First-principles data

Formula, Case, Theory, Energy of mixing from Bi2Te2Se and Sb2Te2Se as such sheets [meV/atom]
BiSb3Te4Se2, sheet, SevenNet-l3i5 (machine-learned potential), 4.729
Bi3SbTe4Se2, sheet, SevenNet-l3i5 (machine-learned potential), 3.078